DFT results

CuGa₃As₂Te₂ (P4̄m2, No. 115), Bi_As defect, 1 in 8 by HSE06 -> calculated widest gap in the density of states around EF 0.703 eV, calculated energy gap between occupied and unoccupied states 0.703 eV
chalcopyrite silver aluminium selenide (I4̄2d, No. 122), O_Se defect, 1 in 16 by MACE-MPA-0 (machine-learned potential) -> substitution energy E_sub -2.42 eV
NpPd₂Si₂ (I4/mmm, No. 139) by PBEsol+SOC (remark: not the ground state) -> magnetic moment 0.65 μB per atom
BaSr₂CaZr₂Ti₂O₁₂ (R3m, No. 160) by SevenNet-l3i5 (machine-learned potential) -> mean atomic volume 13.8 A^3/atom
LaNi₄Ge₂ (101) (I4/mcm, No. 140), 7.8 Å film by PBEsol -> E_surf 1.65 J m⁻²
Sn₄Bi₂P (R3̄m, No. 166) by MACE-MPA-0 (machine-learned potential) -> mean atomic volume 29.3 A^3/atom
CdGa4O7 (C2/c) by GFN1-xTB (tight binding) -> arithmetic mean of the Voigt and Reuss shear moduli 24.95 GPa, VRH-averaged elastic modulus E 63.69 GPa, Poisson's ratio νH in the Hill approximation 0.276
NbWS₄ (P1, No. 1) by r2SCAN+D3(BJ) -> mean density of states in a window of roughly ±0.4 eV centred on EF 0.425 states/eV per atom